Computed values

Task: estimate the HSE result for model 2 of the a-SiO2/a-InGaZnO4 interface with a nearby O vacancy and added N (0.5 Å into the amorphous InGaZnO4 from interface 1) (remark: one site in one model; the glass itself may hold the carrier; includes a wider rearrangement of the stack; this method missed its lab check).
Answer: transition level above valence band of amorphous InGaZnO4 (+3/0) 0.97 eV